First-principles data

When one impact of a neutral 25 eV Ar atom on initially clean buckled-dimer Si(100)-p(2×2) with 10.2 Cl atoms added per nm² (incident along the normal, aimed at a point 0.1 Å from the middle of the widest gap between the top atoms, on a line that passes 0.29 Å from Cl 1.1 Å below the top and 0.60 Å from Si 3.0 Å below the top, slab at 0 K) is calculated with r²SCAN+rVV10 on r²SCAN geometries (remark: not checked against measurements; one trajectory, not a mean), the net energy change of the relaxed slab plus any departed species at rest, relative to the pristine slab and the free projectile is 4.24 eV.